Q: What does r2SCAN ΔSCF on r2SCAN+rVV10 geometries give for a surface In atom (bonded to 6 O; 1.7 Å below the adsorbate-free surface's top heavy atom) beside reacted acetylacetone (enol) (split into C5H7O2 (on In) and H (on O)) on (111) facet of In<sub>2</sub>O<sub>3</sub> in the bixbyite structure, hydroxylated to 3.4 bridging OH per nm² (coverage 0.56 per nm²) (remark: its calibration, in a metal, may not carry over; other products may be lower)?
A: The In 3d5/2 core-level binding energy (CLBE, from the surface's pre-adsorption vacuum level, aligned to one measured peak) is 448.53 eV.